DFT results

CoPtPdCu (P4mm, no. 99)
functional: PBEsol+DMFT
largest local d moment surviving at long times in the paramagnet: 1.762 μB
instantaneous d-shell moment (maximum over sites): 1.953 μB

SrCuInS3 (Cmcm), neutral In-on-Sr antisite, 36-atom cell
functional: DFT (r2SCAN)
theoretical maximum gap around the Fermi energy: 0.761 eV
theoretical HOMO-LUMO gap: 0.000 eV

NiCu3Al3 (11-20) (R3m, no. 160), film thickness 5.4 Å
functional: DFT (r2SCAN)
surface energy per unit area: 1.5 J/m2

PtNi2 (100) (C2/m, no. 12), film thickness 11.6 Å
functional: DFT (PBEsol)
surface energy per unit area: 2.6 J/m2

Ni5Si (Pmmn), neutral Ni vacancy (site 2 of 3), 24-atom cell, Ni-rich
functional: DFT (r2SCAN)
energy of formation: 1.3 eV

PbAt2 (R-3m, no. 166), 2D form, 3 monolayers
functional: hybrid DFT (HSE06)
theoretical minimum vertical band gap: 2.377 eV

ordered Ga0.875Al0.125Se0.875S0.125 (P3m1, no. 156)
functional: r²SCAN+D3(BJ)
a: 3.731 Å
unit-cell edge length c: 32.11 Å

Ti3VMn4 (P4/mmm, no. 123), neutral antisite vanadium on the manganese sublattice (8-fold site), vs. pure elements, 32 atoms/cell
functional: DFT-LDA
remark: doubtful: it includes the strain energy of another functional's geometry
energy of formation: 1.0 eV

tantalum disulphide (R-3m, no. 166)
functional: vdW-DF3-opt1
electronic DOS in a window of about ±0.4 eV centered on the Fermi energy: 0.458 states/eV per atom

ordered GaAs0.25Sb0.75 (P-4m2, no. 115), neutral Cu_i, vs. pure elements, 32 atoms/cell
functional: PET-OMat-S (machine-learned potential)
energy of formation: 1.1 eV

lanthanum scandium oxide (001) (P21/m, no. 11), film thickness 19.2 Å
functional: HISS+SOC
EA: 1.3 eV

ErPd2Sn (110) (Fm-3m, no. 225), film thickness 4.7 Å
functional: DFT (PBEsol)
theoretical band gap: 0.0 eV
experimental value: bulk ErPd2Sn (Fm-3m): band gap 0 eV (a metal, no gap)